With PBEsol ΔSCF on r2SCAN+rVV10 geometries, we obtain for a surface F atom (bonded to 2 Hf, and to Hf of the adsorbate; 2.0 Å below the adsorbate-free surface's top heavy atom) beside intact adsorbed Hf(NMe2)4 on HfO₂ (amorphous, 6.7 surface F per nm²) (surface coverage 0.84 nm⁻²) (remark: its lab check passed, but had no case like this; one small patch, and a learned potential made the glass; the surface is metastable, as it has a lower form) a F 1s core ionization energy (relative to the vacuum level of the surface with no adsorbate, calibrated using one experimental peak) of 691.09 eV.
Calculations on a freestanding 0.21-nm-thick (112̄0)-oriented thin film of Al₃Ir (P6₃/mmc, no. 194) (1-atomic-layer slab) with PBEsol on rescaled r2SCAN geometries (remark: partly reconstructed from the ideal cut) yield a Fermi-level DOS per atom of 0.722 states/(eV atom).
With r2SCAN, we obtain for the chlorine–phosphorus complex (Cl_C–P_Si) in 4H-SiC (4H host, complex of charge 0 spanning the C site (4 Si atoms 1.88–1.90 Å away) and the Si site (4 C atoms 1.89–1.90 Å away)) an average Bader charge of 3 C atoms 2.2 Å from the defect center of -2.49 e, an average Bader charge of 2 Si atoms 2.9 Å from the defect center of 2.73 e, a Bader charge of one Si atom 3.3 Å from the defect center of 1.94 e, an average Bader charge of 4 C atoms 3.4 Å from the defect center of -2.74 e, an average Bader charge of 3 Si atoms 3.6 Å from the defect center of 2.73 e and an average Bader charge of 3 C atoms 4.1 Å from the defect center of -2.73 e.
Calculations on the reaction Si-OH + CH3OH → Si-OCH3 + H2O of one molecule with one Si-OH bond in non-crystalline SiO₂ with 1 mol of OH per 6 mol of Si (simulation cell Si₃₆O₇₅H₆) (at one 1.61 Å bond in a linkage with Si–O–H angle 121°, chosen for a low saddle-point energy, nearest neighbours 4 O for the attacked Si and 1 H plus 1 Si for the leaving O) with PBE0-D3(BJ) on r2SCAN+rVV10 geometries (remark: barely checked against measurements; the glass is a bond-switching model; probably about 0.2 eV too low, to judge by coupled cluster on molecules; the highest of 2 saddles) yield an E_act with respect to the molecule's most favorable state next to the bond of 1.21 eV.
Calculations on the ligand transfer F* + AlCl(CH3)2 → Cl* + AlF(CH3)2, which hands Cl to a top Sn atom (originally bonded to 5 O and 1 F) on fluorinated (110)-oriented rutile SnO₂ with a surface fluorine concentration of 9.3 atoms nm⁻² (lateral cell area of 1.29 nm²) with RPBE//r2SCAN+rVV10 (remark: r2SCAN+rVV10 missed its lab check on barriers; a barrierless path may exist; a higher saddle may lie on the way; a lower path may exist; its electronic state is in doubt; other bonds change too; sensitive to the slab's thickness; the path was followed in a higher electronic state; the saddle covers only part of the step) yield an overall barrier including desorption (largest rise from any state to a later one) of 1.92 eV.
With r2SCAN on HSE06 geometries, we obtain for the hafnium–silicon complex (Hf_Si–Si_N) in β-Si₃N₄ (charge 0, spin 1/2, on the N site with 3 Si at a mean 1.74 Å, about C1 symmetry, nucleus: Si with 4 N at 1.71 to 1.73 Å, 5.14 Å from the atom with the most spin) (remark: the isotropic part lacks core polarization) an isotropic hyperfine interaction with the ²⁹Si nucleus of -12.4 MHz and a silicon-29 dipolar hyperfine coupling constant (A∥ − A_iso)/2 of -0.93 MHz.
Calculations on the molybdenum interstitial (Moᵢ) in α-Al₂O₃ (charge +1, spin 1/2, about Ci symmetry, nucleus: Mo with 6 O at 2.12 to 2.14 Å and 2 Al at 2.26 Å, part of the defect and with the most spin) with r2SCAN on HSE06 geometries (remark: transition-metal guests' couplings missed their lab check; the orbital term is left out, and may be large) yield a ⁹⁵Mo Fermi contact coupling of 107 MHz and an anisotropic ⁹⁵Mo hyperfine constant b (A∥ = a + 2b) of -20.4 MHz.
Calculations on polar o-phase ZrO₂ (Pca2_1) doped with Ca on 3.12% of cation sites, with 1.56% of the O sites vacant for charge compensation and a further 3.12% vacant uncompensated (zero stress, one Zr₃₁CaO₆₁ SQS supercell, coherent switching, oxygen moving across the cation planes, Pbcm pathway) with HSE06 on r2SCAN+rVV10 geometries yield a calculated energy gap (at the transition state) of 1.7 eV.
With r2SCAN, we obtain for a Zn atom (bonded to 4 O; 3.32 Å from the defect) (the lower in coupling of 2 such) at an O vacancy holding one H (charge -1; as H on metal; the missing O was bonded to 2 In and 1 Ga; nearest metals Ga at 1.6 Å, In at 1.7 Å, In at 2.4 Å, Zn at 3.3 Å and Zn at 3.7 Å) in amorphous In-Ga-Zn oxide (In:Ga:Zn = 5:1:6) (remark: such values missed their lab check; a learned potential made the glass; it may ionize in a larger cell; metals trap two of the electrons, and in HSE06 such forms are almost never as stable as charge +1) a ⁶⁷Zn quadrupole coupling C_Q (eQV_zz/h) of 23.1 MHz and an asymmetry parameter of the nuclear quadrupole interaction of 0.54.
Calculations on the hydrogen–hydrogen complex (Hᵢ–Hᵢ) in rutile (TiO₂) (charge 0, spin 1, about C1 symmetry, nucleus: O with 3 Ti at 1.87 to 2.03 Å, 7.12 Å from the atom with the most spin) with HSE06 yield a ¹⁷O principal hyperfine coupling constant (smallest in magnitude) of 0.25 MHz, a ¹⁷O A-tensor eigenvalue of intermediate magnitude of 3.95 MHz, a ¹⁷O HFC principal value Aii (greatest in magnitude) of 4.92 MHz and a core correction A1c to the ¹⁷O Fermi-contact hyperfine coupling of -0.59 MHz.
With r2SCAN+rVV10 on rescaled r2SCAN geometries, we obtain for the bound C–vacancy pair, with the vacancy on the Ti site, in TiB₂ (P6/mmm, no. 191) (3 B adjacent to C, host B shifted off the ideal sites, including the cost of creating the vacancy, reference states: diamond for C, pure Ti for the removed atom) (remark: not checked against measurements) an E_sol (no ZPE) of 7.93 eV.
With optB88-vdW on rev-vdW-DF2 geometries, we obtain for an ordered monolayer of the carboxylic acid C12H24O2 (R-COOH → RCOO* + ½ H2, R = undecyl) on pristine (111) facet of Ni (3.85 molecules/nm², 1 per cell) (remark: not checked against measurements; uncertain by about 0.2 μB) an adsorption-induced change in the spin magnetic moment of the ferromagnetic slab of 0.1 μB per molecule.
With HSE06 on r2SCAN geometries, we obtain for an In atom (with a share of the trapped electrons; neighbours O at 2.06, 2.20 and 2.30 Å; nearest metal Zn at 2.64 Å; 3.51 Å from the defect) at interstitial H (charge -1; as a hydroxyl; nearest metals Ga at 2.6 Å, Ga at 2.7 Å, In at 2.9 Å, Ga at 3.0 Å and Ga at 3.4 Å) in amorphous form of InGaZnO₄ (remark: such values missed their lab check, which had only other elements; a learned potential made the glass; metals trap two of the electrons, and in HSE06 such forms are almost never as stable as charge +1; includes a lasting rearrangement of the glass) a nuclear quadrupole interaction constant C_Q(¹¹⁵In) of 410 MHz and an asymmetry parameter of the nuclear quadrupole interaction of 0.83.
Calculations on the Pt(111)/w-Al₀.₆₇Sc₀.₃₃N(0001)/Pt(111) capacitor in short circuit (8 cation planes, ordered alloy, rarer cation in zigzag chains, fcc Pt strained to fit, abrupt single-domain slab, top electrode terminated by an Ti plane in place of its first Pt plane, P pointing away from the top interface) with TASK on r2SCAN+rVV10 geometries (remark: not checked against measurements; an electrode reconstructed) yield a ΔΦB,n,top relative to the unmodified interface of -1.63 eV.
Calculations on an In atom (bonded to 6 O at 2.12 to 2.60 Å) in amorphous In-Ga-Zn-O (In:Ga:Zn = 4:1:1) (defect-free quenched configuration #5) with LAK on r2SCAN geometries (remark: such values missed their lab check, which had only other elements; a learned potential made the glass) yield a nuclear quadrupole interaction constant C_Q(¹¹⁵In) of -191 MHz.
Calculations on an O atom (neighbours Ga at 1.81 Å (which has 4 O), Ga at 1.87 Å (4 O), In at 2.17 Å (4 O); 2.36 Å from the defect) at interstitial H (charge -1; as H on metal; nearest metals Ga at 1.8 Å, In at 2.0 Å, In at 2.7 Å, Ga at 3.2 Å and In at 3.4 Å) in amorphous In-Ga oxide (In:Ga = 1:2) with HSE06 on r2SCAN geometries (remark: such values missed their lab check; a learned potential made the glass; usually not the lowest form at this charge) yield a ¹⁷O quadrupolar coupling constant C_Q of 5.10 MHz and an asymmetry parameter of the nuclear quadrupole interaction of 0.42.
Calculations on SiH(OH)₂-SiH₃ + HF₂⁻ + NH₄⁺ (aqueous Si–Si cleavage, Si cluster model) (3 additional explicit water molecules, 1 M preassociated etchant, associative pathway) with LC-ωPBE-D3(BJ)/SMD//B3LYP-D4 (remark: this method missed its lab check; the change with temperature is unreliable) yield a log10 of the pseudo-first-order Eyring rate constant per bond in s⁻¹ at 80 °C and 1 mol/L preassociated etchant of -0.2.
Calculations on a Zn atom (neighbours O at 1.92, 1.99 and 2.03 Å; H at 1.71 Å; nearest metal Zn at 2.93 Å; 1.71 Å from the defect) at an O vacancy holding one H (charge 0; as H on metal; the missing O was bonded to 5 Zn; nearest metals Zn at 2.0 Å, Zn at 2.2 Å, Zn at 2.2 Å, Zn at 2.4 Å and Zn at 2.5 Å) in amorphous Ga-Zn-O with Ga:Zn = 1:5 with HSE06 on r2SCAN geometries (remark: not checked against measurements; a learned potential made the glass; it may ionize in a larger cell; the isotropic part lacks core polarization; this form is never the stable one in HSE06) yield a ⁶⁷Zn isotropic hf coupling of 16.4 MHz, a ⁶⁷Zn HFC tensor principal value of least magnitude of 15.1 MHz, a zinc-67 principal hyperfine parameter A of intermediate magnitude of 15.2 MHz and a zinc-67 principal hyperfine parameter A of largest magnitude of 18.9 MHz.
Calculations on hafnium-site gold (Au_Hf) in HfZrO₄ (Pc, no. 7) (polar orthorhombic phase, Hf and Zr in alternate (001) planes, charge -2, spin 1/2, about C1 symmetry, nucleus: O with 1 Zr at 2.07 Å, 1 Hf at 2.08 Å and 1 Au at 2.09 Å, 2.09 Å from the atom with the most spin) with r2SCAN on HSE06 geometries (remark: in a test radical the isotropic part was over 25% off the all-electron value) yield an isotropic ¹⁷O hyperfine constant A_iso of -67.2 MHz and an anisotropic ¹⁷O hyperfine coupling constant b (A∥ = a + 2b) of -17.4 MHz.
Calculations on the product complex of the gas-phase protolysis RuCp2 + CH3SH → Ru(CH3S)Cp + CpH (multiplicity = 1) with ωB97X-D3(BJ) yield a Ru–C separation for the bond that undergoes scission in the reaction of 2.12 angstrom, a Ru–C Mayer BO (bond cleaved in the reaction) of 2.42, a H–S separation for the bond that undergoes scission in the reaction of 2.49 angstrom, a H–S Mayer BO (bond cleaved in the reaction) of 0.00, a r_Ru–S (bond formed during the reaction) of 2.39 angstrom and a Mayer bond order of the new Ru–S bond made by the reaction of 0.87.
With B2GP-PLYP-D3(BJ)//ωB97X-D3(BJ), we obtain for gaseous Zr(OMe)4(NHMe2) (name: (dimethylamine)tetramethoxozirconium) (remark: not checked against measurements; DFT may falsely share the charge between the ion's pieces) an adiabatic ionization energy (AIE) with the cation as a loose complex of fragments of 7.73 eV.
With HSE06-D3(BJ)//r2SCAN+rVV10, we obtain for the etch step HF(g) → F (on 1 Ga) + H (on 1 Sb) (HF splitting its H-F bond, starting over Ga and Sb) on clean GaSb(110) (periodic slab with a lateral area of 1.58 nm²) (remark: not checked against measurements) a reactant adsorption energy (negative if bound) of -0.40 eV and a relative energy of the product (separated reactants = 0) of -0.33 eV.
Calculations on wurtzite GaN co-doped with Sr (25% of cation sites) and Hf (25% of cation sites) (zero stress, single Ga₂₄Sr₁₂Hf₁₂N₄₈ SQS, homogeneous polarization switching via the nonpolar h-BN-like phase) with r2SCAN (remark: the same calculation in r2SCAN+rVV10 missed its lab check; real films switch at far lower fields) yield an intrinsic coercive field for forward switching, from the steepest slope of the energy path of 30.7 MV/cm and an intrinsic coercive field from the maximum slope of the switching path, backward of 23.2 MV/cm.
With LAK on r2SCAN geometries, we obtain for a Ga atom (bonded to 4 O; 3.74 Å from the defect) at an O vacancy holding one H (charge +1; as H on metal; the missing O was bonded to 3 Ga; nearest metals Ga at 1.9 Å, Ga at 2.0 Å, Ga at 2.3 Å, Ga at 3.4 Å and Ga at 3.4 Å) in amorphous Ga-Zn-O with Ga:Zn = 5:1 (remark: such values missed their lab check; a learned potential made the glass) a C_Q(⁷¹Ga) of 12.1 MHz.
With ωB97M(2)//PBE0-D3(BJ), we obtain for the gas-phase reaction CH2CCHNH2 → CHCCHNH2 + H (remark: not checked against measurements) a reaction enthalpy at 298 K of 353.9 kJ mol⁻¹.
With a mean-field microkinetic model on RPBE//rev-vdW-DF2 (worse than guessing on published processes), we obtain for thermal ALD of CoSi2 on Co/Si-terminated CoSi2(110) from Co(tmeda)Cl2, then SiHCl3, then H2 (doses: 10 Pa for 2 s then 100 Pa for 10 s then 100 Pa for 10 s, with 5 s purges, tmeda: tetramethylethylenediamine) (remark: this model missed its lab check; growth from the precursor alone may be false; the model has no sink for the precursor's carbon, so any that stays limits growth; some by-products' volatility is assumed; etching; that may be false, as this functional puts deposition too far uphill; the amount may depend on the film's assumed reach; etching may be this functional's error) a net growth per cycle (GPC) of Co at 400 °C of -2.5 atoms/nm² and a net growth per cycle (GPC) of Si at 400 °C of -5.0 atoms/nm².
Calculations on an N vacancy plus H close to the interface between Al₂O₃ and the (0001) face of GaN (in the GaN, 1.5 Å away from interface 1 with Al₂O₃, gallium face (0001)) with TASK (remark: one site in one model; a metastable level in HSE06; the passivant doesn't stay bonded at the defect; includes a wider rearrangement of the stack; its depth differs with its charge; the same calculation in HSE06 missed its lab check) yield a defect transition level (+4/+3) above EV of GaN of 1.90 eV and a defect transition level (+2/+1) above EV of GaN of 2.81 eV.
With r2SCAN+rVV10, we obtain for the etch step (*Ge)2(*GeBr)GeBr + Cl(g) → (*Ge)2GeBrCl + *GeBr• (Cl• breaking the Ge-Ge dimer bond) on Ge(100)-(2×1):Br with one Br on each dimer atom (lateral cell area of 1.28 nm²) (remark: this method missed its lab check on barriers; a barrierless path may exist; semilocal DFT tends to lower or remove radicals' barriers; without the halogen atom's spin-orbit coupling) an apparent activation barrier relative to the separated reactants of -1.29 eV.
With optB88-vdW on rev-vdW-DF2 geometries, we obtain for an ordered monolayer of the carboxylic acid C19H38O2 (R-COOH → RCOO* + H*, R = octadecyl, H* on a surface anion) on clean AlN(101̄0) (remark: not checked against measurements; a small difference, which magnifies errors) a grafting energy per additional molecule between grafting densities of 2.59 and 3.24 nm⁻² (negative = favourable) of -6.9 eV and a grafting energy per additional molecule between grafting densities of 3.24 and 4.32 nm⁻² (negative = favourable) of -4.7 eV.
With optB86b-vdW on r2SCAN geometries, we obtain for dissolved Na in MoC (P-6m2) (rich limits set by the pure elements or spontaneous vacancies, ignoring other compounds) (remark: the same calculation in r2SCAN missed its lab check; this route is in doubt) an activation energy for Mo-vacancy-mediated diffusion at equilibrium under Mo-rich conditions, referenced to the most stable site of 8.41 eV and a C-rich equilibrium activation enthalpy of diffusion via V_Mo, with its most stable site as the zero of energy of 7.96 eV.
Calculations on interstitial F at the coincidence interface of tetragonal MoSi2(110) with N-terminated WC-type TaN(0001) (one solute atom per 0.71 nm², matched at 4:9 surface cells, rotated by 0.1°, TaN strained by 2.8% and 2.5%) with RPBE (remark: the same calculation in r2SCAN missed its lab check; an idealized interface, with no sites tried inside the TaN; the fracture surfaces are metastable) yield a change in Griffith work of interfacial separation per solute atom (Rice-Wang, negative if embrittling), solute on the MoSi₂ fracture surface of -2.34 eV.
With rev-vdW-DF2, we obtain for CO adsorbed on Si-terminated Mo3Si(110) precovered with 17.0 O per nm² (1.35 nm² cell) (remark: the surface itself rearranges; the layer rearranges into a lower form than its reference; the search may have missed a lower arrangement of the layer; may include a further rebuilding of the surface) a d(C_ads–Si_surf), shortest of 2.03 angstrom and a length of the C–O bond in the adsorbed state of 1.13 angstrom.